| crystal | symmetry | method | computed energy band gap [eV] |
|---|---|---|---|
| CaSb$_{4}$Te$_{7}$ | P$\bar{3}$m1 | DFT-HSE06 | 0.61 |